{"formula": "CH3C(CH)CH* dissociation into CH3CCH* and CH* on Mo(110)", "xc": "RPBE//rev-vdW-DF2", "remark": "not checked against measurements", "ΔE of reaction with adsorbates at infinite separation [eV]": -1.12}
{"formula": "elementary step Ta(CH3)4Cl* + * → Ta(CH3)3Cl* + CH3* on Al-terminated Al3Ta(110)", "xc": "rev-vdW-DF2", "remark": "this method puts whole depositions too far uphill", "ΔE of reaction with adsorbates at infinite separation [eV]": -0.83}